Calculated properties

| Formula | Space group | Method | Remark | Formation energy from the elements [eV per atom] |
|---|---|---|---|---|
| Rh$_4$Ru$_2$Sc$_3$Zr$_3$ | I4/mmm, no. 139 | MACE-MPA-0 (machine-learned potential) | - | -0.85 |
| HfSe2 | Fddd | HSE | - | -1.47 |
| AgAuY$_2$ | Amm2, no. 38 | LDA | doubtful: it includes the strain energy of another functional's geometry | -0.61 |
| AlCuHg$_2$S$_4$ | I$\bar{4}$, no. 82 | HSE | - | -0.59 |
| CaCuGe$_2$Pt | I$\bar{4}$m2, no. 119 | LDA | - | -0.61 |
| Co$_2$NiW | P4/mmm, no. 123 | HSE | doubtful: it includes the strain energy of another functional's geometry | 0.45 |
| Pb$_6$S$_2$SeTe$_3$ | Cm, no. 8 | r²SCAN+rVV10 | doubtful: it includes the strain energy of another functional's geometry | -0.59 |
| AgCa$_2$Cd | Fm$\bar{3}$m, no. 225 | r²SCAN | - | -0.30 |
| Ru$_4$TaTi$_3$ | Pmmm, no. 47 | HSE | doubtful: it includes the strain energy of another functional's geometry | -0.90 |
| HfS$_3$Se$_3$Sn$_2$ | P3m1, no. 156 | r²SCAN+D3(BJ)-ATM | - | -0.90 |
| KLiMoO$_4$ | I$\bar{4}$, no. 82 | GGA-PBEsol | - | -2.12 |
| Fe$_3$PbSn$_2$ | P6/mmm, no. 191 | WC | not the ground state | 0.16 |
| Cl$_6$In$_2$LaNa | R3, no. 146 | PET-MAD-S 1.6 (machine-learned potential) | - | -1.88 |
| IrNb$_2$Pd | P4/mmm, no. 123 | HSE | doubtful: it includes the strain energy of another functional's geometry | -0.55 |
| AuCuPt$_2$ | I4/mmm, no. 139 | optB86b-vdW | doubtful: it includes the strain energy of another functional's geometry | -0.01 |
| BiKS$_2$ | P$\bar{3}$m1, no. 164 | LDA | - | -0.89 |
| BiSSbSe$_2$ | P3m1, no. 156 | PET-OMAD-S+D3(BJ) (machine-learned potential) | - | -0.36 |
| SeSn$_3$Te$_2$ | Immm, no. 71 | PET-OMAD-S (machine-learned potential) | - | -0.34 |
| Au$_5$Ta | P4/mmm, no. 123 | LDA | doubtful: it includes the strain energy of another functional's geometry | -0.05 |
| CsLi2TeCl | I4mm | PET-OMAD-S (machine-learned potential) | - | -1.38 |
| Cd$_2$Hg$_3$STe$_4$ | R3m, no. 160 | AM05 | - | -0.27 |
| AuCuV$_6$ | Pm$\bar{3}$, no. 200 | HSE | doubtful | -0.01 |
| Ba$_3$MgO$_4$ | Pmmm, no. 47 | r²SCAN+D4 | doubtful: it includes the strain energy of another functional's geometry | -2.60 |
| Ag$_2$PRbS$_4$ | I$\bar{4}$2m, no. 121 | r²SCAN+SOC | - | -0.61 |
| IrSSi | P2$_1$/c, no. 14 | GGA-PBEsol | - | -0.70 |
| SrCaCu2 | Fm-3m | r²SCAN+SOC | - | 0.07 |
| As$_4$B$_2$In$_3$N | R3m, no. 160 | SOGGA | - | 0.26 |
| Ba$_4$MgTe$_5$ | R$\bar{3}$m, no. 166 | r²SCAN+D3(BJ) | - | -1.85 |
| GePtZr | P$\bar{6}$m2, no. 187 | RPA@r²SCAN | - | -0.98 |
| Y2Pt2Te | P-6m2 | r²SCAN | - | -1.28 |
| La2RuCu3 | R-3m | SevenNet-0 (machine-learned potential) | - | -0.21 |
| B$_2$CTe | I$\bar{4}$2d, no. 122 | SCAN | doubtful: it includes the strain energy of another functional's geometry | 0.44 |